Compound, System, Functional, Remark, "C 1s binding energy (referenced to the vacuum level of the adsorbate-free surface, calibrated to one measured line) [eV]"
β-Si3N4(0001) with 6.0 F and 6.0 NH per nm², "C atom (in C4H12HfO4; bonded to 3 H and O; C-O 1.45 Å) of reacted Hf(OMe)4 (turned into C4H12FHfO4 (with F from the slab, on Si)), coverage 0.67 per nm²", r2SCAN ΔSCF on r2SCAN+rVV10 geometries, "its lab check passed, but had no case like this; other products may be lower", 291.94